## antimony trisulfide in P21/m, 2D form, layer count 1
EV93 results
CBM depth below vacuum: 3.42 eV

## Sb2AsS2 in C2/m, 2D form, 3L
HSE06+D3 results
CBM depth below vacuum: 3.56 eV

## Rb2SrSnTe4 (rubidium strontium tin telluride) in I-42m, (001) surface, 8.0 Å slab
PBEsol+D3(BJ) results
CBM depth below vacuum: 4.11 eV

## BeCu2Br4 in I-42m, (100) surface, 8.4 Å film
PBEsol results
CBM depth below vacuum: 3.27 eV

## Cs4RhO4 (cesium rhodium oxide) in I4/m, (100) surface, 17.2 Å slab
r2SCAN+D3(BJ) results
remark: not the ground state
CBM depth below vacuum: 1.01 eV

## Ga2NAs in R3m, (11-20) surface, 7.2 Å slab
WC results
CBM depth below vacuum: 4.32 eV

## NaLi2CrO4 (sodium lithium chromium oxide) in I-42m, (100) surface, 10.0 Å slab
HISS results
remark: doubtful: this k-mesh is coarse for a metal
CBM depth below vacuum: 4.15 eV

## CdZnSSe in Pmn21, (100) surface, 6.1 Å slab
r²SCAN results
CBM depth below vacuum: 3.68 eV

## lead dioxide in I4/m, (100) surface, 11.2 Å slab
HSE06 results
CBM depth below vacuum: 7.28 eV

## ordered CdSe0.5Te0.5 in P4/nmm, (100) surface, 8.3 Å slab
PBEsol+D3(BJ) results
CBM depth below vacuum: 3.94 eV

## La2OS2 in Cmc21, (010) surface, 7.6 Å film
HISS+SOC results
CBM depth below vacuum: 2.25 eV

## Sn2GeS2Se4, 2D form
HSE06 results
CBM depth below vacuum: 5.24 eV

## SrSiAs2 in I-42d, (110) surface, 10.1 Å slab
HSE06 results
CBM depth below vacuum: 2.74 eV

## hexagonal La2O2S in P-3m1, (11-20) surface, 4.0 Å film
HSE06@PBE results
CBM depth below vacuum: 1.36 eV

## CuPt-ordered InP0.5As0.5, (11-20) surface, 4.2 Å slab
r²SCAN results
CBM depth below vacuum: 3.49 eV

## beryllium selenide, 2D form
r²SCAN results
CBM depth below vacuum: 2.45 eV